Simulation summary

KCdBiCl6 (P312)
functional: HSE06
lattice parameter along the a axis: 6.990 angstrom
lattice parameter c: 6.900 angstrom